Computed values

With r2SCAN+rVV10, we obtain for the (001) surface plane of YPS$_{4}$ (yttrium thiophosphate) [P$\bar{1}$] a γ$_{surf}$ of 0.1 J/m^2.
Calculations on the (101) surface of CaPdH [P4/mmm] with r2SCAN yield a γ$_{surf}$ of 0.8 J/m^2.
Calculations on the (0001) surface plane of BP (boron monophosphide) [P3m1] with r2SCAN (remark: may be polar) yield a γ$_{surf}$ of 2.8 J/m^2.
With r2SCAN+rVV10, we obtain for the (010) surface of WSe3Cl [P-1] (remark: perhaps lowered by a distortion) a γ$_{surf}$ of 0.2 J/m^2.
Calculations on the (001) surface plane of LaRhGe$_{2}$ [Cmcm] with r2SCAN yield a γ$_{surf}$ of 1.1 J/m^2.
Calculations on the (110) surface plane of Heusler Au$_{2}$ZrIn [Fm$\bar{3}$m] with r2SCAN+rVV10 yield a γ$_{surf}$ of 1.4 J/m^2.
With r2SCAN, we obtain for the (100) surface plane of B1 sodium fluoride a γ$_{surf}$ of 0.4 J/m^2.
Calculations on the (100) surface of antiperovskite Ca3AuN with PBE yield a γ$_{surf}$ of 0.6 J/m^2.
With r2SCAN, we obtain for the (001) surface plane of LuUSi [P4/nmm] a γ$_{surf}$ of 1.1 J/m^2.
With PBE, we obtain for the (103) surface plane of BaAg$_{2}$Sn$_{2}$ [I4/mmm] a γ$_{surf}$ of 0.5 J/m^2.
Calculations on the (0001) surface plane of CuSbTe$_{2}$ (copper antimony ditelluride) [P6$_{3}$mc] with r2SCAN+rVV10 yield a γ$_{surf}$ of 0.3 J/m^2.
Calculations on the (001) surface plane of RbPt$_{2}$Ge$_{2}$ [I4/mmm] with PBE yield a γ$_{surf}$ of 0.3 J/m^2.
With r2SCAN, we obtain for the (011) surface plane of AcNiGe$_{2}$ [Pmmn] (spin polarization neglected) a γ$_{surf}$ of 1.0 J/m^2.
With r2SCAN, we obtain for the (001) surface plane of Pt$_{4}$AuInP [P4/mmm] a γ$_{surf}$ of 1.0 J/m^2.
With r2SCAN, we obtain for the (041) surface plane of Ba$_{3}$NiCu$_{2}$ [Cmcm] (spin polarization neglected) a γ$_{surf}$ of 0.3 J/m^2.
Calculations on the (100) surface plane of Nb$_{3}$Os$_{2}$CuSn$_{3}$ [Cc] with r2SCAN (remark: may be polar) yield a γ$_{surf}$ of 1.9 J/m^2.
With r2SCAN, we obtain for the (100) surface of RaBaPt2Si2 [P21] a γ$_{surf}$ of 0.9 J/m^2.
With r2SCAN+rVV10, we obtain for the (10$\bar{1}$1) surface plane of CeSbH [P6$_{3}$/mmc] (remark: may be polar) a γ$_{surf}$ of 1.1 J/m^2.
Calculations on the (100) surface plane of OsPS [P2$_{1}$/c] with r2SCAN yield a γ$_{surf}$ of 1.3 J/m^2.
Calculations on the (01$\bar{1}$2) surface plane of LaAl$_{2}$Si$_{2}$ [P$\bar{3}$m1] with r2SCAN yield a γ$_{surf}$ of 0.9 J/m^2.
Calculations on the (110) surface plane of Cs$_{7}$Li$_{2}$Si$_{2}$O$_{8}$ [P$\bar{1}$] with PBE yield a γ$_{surf}$ of 0.1 J/m^2.
With r2SCAN+rVV10, we obtain for the (001) surface of Au3InBi [Pm] a γ$_{surf}$ of 0.4 J/m^2.
Calculations on the (131) surface plane of CrB-type vanadium monoboride with r2SCAN yield a γ$_{surf}$ of 3.9 J/m^2.
With r2SCAN, we obtain for the (001) surface of BaAl2Sn2 [I4/mmm] a γ$_{surf}$ of 0.4 J/m^2.